{"formula": "B4 zinc oxide", "case": "Mo atom occupying a Zn lattice site, charge +3, spin 1/2, about Cs symmetry, nucleus: Mo with 5 O at 1.79 to 2.16 Å, part of the defect and with the most spin", "xc": "PBEsol on HSE06 geometries", "remark": "not checked against measurements", "quadrupole coupling eQVzz/h of ⁹⁵Mo [MHz]": -4.93}
{"formula": "4H-silicon carbide", "case": "Mo interstitial, 4H polytype, charge +1, spin 1/2, about C3v symmetry, nucleus: Mo with 6 Si at 2.19 to 2.57 Å and 6 C at 2.19 to 2.31 Å, part of the defect and with the most spin", "xc": "HSE06", "remark": "not checked against measurements", "quadrupole coupling eQVzz/h of ⁹⁵Mo [MHz]": -4.07, "field-gradient asymmetry η": 0.00}